DFT results

We ran HSE06 on an ultrathin sheet of Hf2Zr2Se5S3 (remark: doubtful: it includes the strain energy of another functional's geometry) and found that its mixing enthalpy ΔH_mix with respect to HfZrSe4 and HfZrS4 in the same 2D structure is 2.064 meV per atom.